DFT results

the reaction Ru(cyclo[C(CH(CH3)2)CHCHC(CH2)CHCH])(tmm)* → Ru(tmm)* + cyclo[C(CH(CH3)2)CHCHC(CH2)CHCH]* on Ru(0001), tmm: trimethylenemethane; harmonic transition-state theory on optB88-vdW//rev-vdW-DF2 (remark: the same calculation in rev-vdW-DF2 missed its lab check on barriers; close to its periodic image, so may depend on the cell's size; the barrier may be too low, as DFT didn't follow the whole path); log10 of the forward rate constant in s⁻¹ (200 °C): 6.6; log10 of the forward rate constant in s⁻¹ (300 °C): 7.5; log10 of the forward rate constant in s⁻¹ (400 °C): 8.2; log10 of the backward rate constant in s⁻¹ (300 °C, per site at unit coverages): 5.5
Ge substituting for S in free-standing monolayer 2H-WS2; rev-vdW-DF2 (remark: such values missed their lab check); transition level above valence band (-1/-2): 1.96 eV; transition level below conduction band (-1/-2): -0.10 eV; transition level relative to the vacuum level (-1/-2): -3.97 eV
bare Co(0001) versus methylated amorphous SiO2 (a model of SiOCH), with 2.8 Si-CH3 and 1.4 OH per nm², initial uptake of bis(ethylcyclopentadienyl)ruthenium after the inhibitor butanal (100 Pa; a layer with a one-molecule gap in each cell wherever it stays), precursor at 10 Pa; transition-state theory on r2SCAN+rVV10 (no better than guessing on published processes) (remark: this method missed its lab check on sticking probabilities; first steps on ideal surfaces, not a film's selectivity; one patch of a glass that a learned potential made; the limits are for a further step that takes 1 s or no time; the slab may have a lower form; this approach missed its lab check on selectivity; uptake on Co(0001) is rough; uptake on SiOCH may be too high); lower limit of log10 of the uptake rate on Co(0001) over that on SiOCH (150 °C): 3.0; upper limit of log10 of the uptake rate on Co(0001) over that on SiOCH (150 °C): 7.0
Zn(OH)(H2O)2-OZn(OH)(H2O)2 + HF2⁻ reaction in water (Zn-O cleavage, cluster model of In, Ga, Zn or Sn oxide, e.g. IGZO, ITO), alternative path (not the lowest found) with the incoming ligand adding to the metal first, 3 extra explicit waters, 1 M etchant; PBE0-D3(BJ)/SMD//B3LYP-D4 (remark: this method missed its lab check; the metal has fewer neighbors than in many solids, so may react far more easily than its film; the metal may hold too few waters; ωB97M-V's barriers on metals are below measured ones; forms with a further bridge, which can be much lower, were left out); Gibbs energy barrier at 25 °C (largest rise from the reactants or any minimum reached first): 43.1 kJ/mol